Si vacancy with added 4 H near the interface of pseudomorphic Si0.75Ge0.25 on Si(001), 3.4 Å into the Si from interface 1 by r²SCAN (remark: one site in one model; not checked against measurements) => passivation reaction energy (negative if exothermic) exchanging atoms with H2 molecules (Fermi level at mid-gap of Si0.75Ge0.25) -2.90 eV
interstitial H defect in the near-interface region of an amorphous SiO₂/monolayer MoS₂ stack, 0.4 Å into the monolayer MoS2 from interface 2, bonded to 1 O at charge +1, bonded to 1 S at charge -1 by HISS (remark: one site in one model; a metastable level in HSE06; includes a wider rearrangement of the stack; the same calculation in HSE06 missed its lab check) => transition level above valence band of monolayer MoS2 (+1/0) 2.02 eV
glassy Hf₂Si₂O₅N₂, one N2 molecule, at one cell's bottleneck, in a ring of 4 Hf, 2 Si, 1 N and 5 O atoms, centred 1.08 Å from the nearest atom of the undisturbed glass, closest contact N to O 2.35 Å by PBE0-D3(BJ) on r²SCAN+rVV10 geometries (remark: not checked against measurements; a learned potential made the glass; bonds of the glass change; for the intact gas, which may also react with the glass; the barrier is only a lower bound for its path) => barrier to permeation (highest point of the easiest path through the glass, relative to the free gas) 4.01 eV, barrier to diffusion (highest point of the easiest path through the glass, relative to the lowest site) 4.54 eV
4H-SiC, (Va_{Si}–P_{Si}) defect complex, 4H polytype, charge -2, C1 but nearly Cs symmetry, further mode above the host's phonon bands: the 2nd highest of 2, largest on a C with 3 Si as neighbours by r²SCAN => harmonic wavenumber 986 cm-1